* Rh(cyclo[CCHCHCHCH]) adsorbed on Si-terminated MnP-type RhSi(011) (axes b < a < c): r²SCAN+rVV10//rev-vdW-DF2 (remark: the same calculation in rev-vdW-DF2 missed its lab check) formation energy, ΔE_form, using solid Rh, CH4 gas and H2 gas as references 5.71 eV
* fluorine substituting for oxygen in amorphous indium gallium zinc oxide (In:Ga:Zn = 2:1:2), at an O site originally bonded to Zn at 2.03 Å, Zn at 2.08 Å, In at 2.11 Å, In at 2.25 Å, Fermi level at the conduction band minimum, against ½F2 and ½O2: r2SCAN meta-GGA (remark: a learned potential made the glass; not checked against measurements; one site in one model; in a larger cell the conduction band may take its electrons) E^f (q = -1) 0.40 eV
* nitrogen substituting for oxygen in amorphous indium gallium zinc oxide (In:Ga:Zn = 10:1:1), at an O site originally bonded to In at 2.09 Å, In at 2.15 Å, In at 2.18 Å, Fermi level at the conduction band minimum, against ½N2 and ½O2: HSE06 (relaxed in HSE06) (remark: a learned potential made the glass; not checked against measurements, and a related check on crystals missed; one site in one model) E^f (q = +1) 5.13 eV, E^f (q = 0) 4.52 eV, E^f (q = -1) 4.24 eV
* Cl_O defect in amorphous InGaZnO4, at an O site originally bonded to Ga at 1.83 Å, Zn at 1.93 Å, Zn at 1.96 Å, Fermi level at the conduction band minimum, against ½Cl2 and ½O2: HSE06 (relaxed in HSE06) (remark: a learned potential made the glass; not checked against measurements; one site in one model; includes a lasting rearrangement of the glass) E^f (q = -1) 3.21 eV
* CH2 adsorbed on F-precovered Ir(111) with 13.6 F atoms per nm², 1.03 nm² cell: rev-vdW-DF2 (remark: this method missed its lab check on clean surfaces) reaction energy of formation from gaseous CH4 and gaseous H2 0.59 eV
* cyclo[CCHCHCHCH] adsorbed on Mo(321): r²SCAN+rVV10//rev-vdW-DF2 (remark: the same calculation in rev-vdW-DF2 missed its lab check) reaction energy of formation from gaseous CH4 and gaseous H2 4.08 eV
* Ni(cyclo[CCHCHCHCH]) adsorbed on Al/Ni-terminated NiAl(110): RPBE//rev-vdW-DF2 (remark: the same calculation in rev-vdW-DF2 missed its lab check) formation energy, ΔE_form, using solid Ni, CH4 gas and H2 gas as references 7.61 eV
* atomic N adsorbed on N-terminated ε-TaN(10-11): optB88-vdW//rev-vdW-DF2 (remark: the same calculation in rev-vdW-DF2 missed its lab check) reaction energy of formation from gaseous NH3 and gaseous H2 -0.85 eV